Calculated properties

crystal, space group, theory, result
monoclinic CrTe2I, C2/m, r²SCAN+rVV10, conduction-band effective mass 1.10 m_e
monoclinic VMoTe4, Cm, r²SCAN+rVV10, density of states at the Fermi energy 0.31 per eV per atom
rhombohedral Ca6Cr2N6H, R-3, r2SCAN, modulus of the chromium nuclear quadrupole coupling e²Qq/h 10.3 MHz; position of the highest-frequency peak in the chromium NQR spectrum 5.17 MHz; electric field gradient V_zz at N 1.32 ×10²¹ V/m²; EFG asymmetry parameter η at the N site 0.30; modulus of the nitrogen nuclear quadrupole coupling e²Qq/h 0.653 MHz; position of the highest-frequency peak in the nitrogen NQR spectrum 0.540 MHz
orthorhombic Mg8RuIr2, Immm, r2SCAN, real part of the dielectric function at 633 nm -1.6; ε_2 at 633 nm 22
orthorhombic BaMg2MnSe4, Cmcm, r²SCAN+rVV10, "c-axis hole effective mass 0.63 m_e; a-axis hole mass m_h,a 4.0 m_e; hole eff. mass (b direction) 14 m_e"
tetragonal Ag12Au3In, P4/mmm, r2SCAN, unscreened Drude ħω_p 7.42 eV; lowest principal unscreened plasma frequency 7.24 eV; −ε′/ε″ (633 nm) 3.9; solar absorptance of an opaque sample 12 %; light transmittance τ_v of a 10 nm layer 48 %; hyperbolic window width 0.00 eV
orthorhombic Ti12Zn3Sn, Pmmm, r2SCAN, largest sphere-integrated spin magnetic moment 0.45 μ_B
tetragonal CrFe3Pt12, P4/mmm, r2SCAN, electric field gradient V_zz at Cr -1.28 ×10²¹ V/m²; EFG asymmetry parameter η at the Cr site 0.00; modulus of the chromium nuclear quadrupole coupling e²Qq/h 4.63 MHz; position of the highest-frequency peak in the chromium NQR spectrum 2.32 MHz
tetragonal Cu2PtAl, I-4m2, r2SCAN, CIELAB lightness 82; a* 2; yellowness (b*) 12; C* (CIELAB color) 12
rhombohedral Ag3MnF8, R-3, HSE06, magnitude of the largest Mn magnetic moment within atomic spheres 2.60 μ_B; magnitude of the largest Ag magnetic moment within atomic spheres 0.23 μ_B; magnitude of the largest F magnetic moment within atomic spheres 0.12 μ_B
tetragonal BaIr2AsP, I4mm, r2SCAN, electric field gradient V_zz at Ba -8.00 ×10²¹ V/m²; EFG asymmetry parameter η at the Ba site 0.00; modulus of the barium nuclear quadrupole coupling e²Qq/h 45.6 MHz; position of the highest-frequency peak in the barium NQR spectrum 22.8 MHz; electric field gradient V_zz at As -5.12 ×10²¹ V/m²; EFG asymmetry parameter η at the As site 0.00
triclinic AcReO4F2, P1, HSE06, calculated bandgap energy 5.78 eV
monoclinic CuRhSe4, P2/m, r2SCAN, elastic tensor component C44 34.9 GPa; elastic tensor component C55 24.3 GPa; elastic tensor component C66 39.2 GPa; elastic tensor component C15 6.3 GPa; elastic tensor component C25 -12.2 GPa; elastic tensor component C35 -6.4 GPa
Y3Mg3Ag2Zn, P-62m, r2SCAN, G-modulus 24.5 GPa; E-modulus 64.7 GPa; Poisson's ratio (μ) 0.32; ρ 4.94 g/cm^3; B 60.6 GPa; universal elastic anisotropy (A_U) 2.1
orthorhombic K2SnO3 (potassium metastannate), Pnma, r2SCAN, electric field gradient V_zz at K 1.79 ×10²¹ V/m²; EFG asymmetry parameter η at the K site 0.40; modulus of the potassium nuclear quadrupole coupling e²Qq/h 2.60 MHz; position of the highest-frequency peak in the potassium NQR spectrum 1.34 MHz; electric field gradient V_zz at Sn -8.08 ×10²¹ V/m²; EFG asymmetry parameter η at the Sn site 0.49
tetragonal La2MgNi3Ga4, P-4m2, r2SCAN, minimum Ni–Ga interatomic distance 2.41 Å; minimum Mg–Ga interatomic distance 2.63 Å; minimum La–Ni interatomic distance 3.19 Å
hexagonal Ta3VSe6, P6322, r2SCAN, mean Bader atomic volume of tantalum 14.6 Å3; mean Bader atomic volume of vanadium 11.0 Å3; mean Bader atomic volume of selenium 24.5 Å3
Sr2CaPt7B2, R-3m, r2SCAN, electric field gradient V_zz at Sr -0.84 ×10²¹ V/m²; EFG asymmetry parameter η at the Sr site 0.00; modulus of the strontium nuclear quadrupole coupling e²Qq/h 6.22 MHz; position of the highest-frequency peak in the strontium NQR spectrum 1.04 MHz; electric field gradient V_zz at Ca 3.57 ×10²¹ V/m²; EFG asymmetry parameter η at the Ca site 0.00
tetragonal WPd9Zn2, P4/mmm, r2SCAN, ħω_p 3.24 eV; root-mean-square Fermi velocity 3.13 ×10⁵ m/s; ρλ 17.5 ×10⁻¹⁶ Ω m²; lowest free-carrier plasma energy 2.24 eV; ħω_p (max) 3.64 eV; product of resistivity and electron mean free path along the most favourable axis 15.2 ×10⁻¹⁶ Ω m²
orthorhombic SrCuH3, Cmc21, r2SCAN, "a-axis hole mass m_h,a 0.46 m_e; hole eff. mass (b direction) 0.57 m_e; c-axis hole effective mass 0.67 m_e"
cubic Cs2CaGeCl6, Fm-3m, r²SCAN+rVV10 shifted to the HSE06 gap, RI (long-wavelength limit) 1.82; ε_∞ 3.31; real refractive index (589 nm) 1.86; ν_d 26; direct-transition absorption onset at α = 1 × 10⁴ cm⁻¹ 4.71 eV; calculated absorption threshold measured from the band-gap energy 0.00 eV
triclinic C17H14O6S, P-1, r²SCAN+rVV10, S 3p electron count per atom (filled states) 1.5; S 3p-band center vs. VBM (occupied states) -7.40 eV
orthorhombic Sr2RhAg, Amm2, r2SCAN, real part of the dielectric function at 633 nm -2.0; ε_2 at 633 nm 16
tetragonal HfWMn2, P4/mmm, r2SCAN, optical reflectivity R at 450 nm 61 %; optical reflectivity R at 550 nm 59 %; optical reflectivity R at 633 nm 59 %; optical reflectivity R at 650 nm 59 %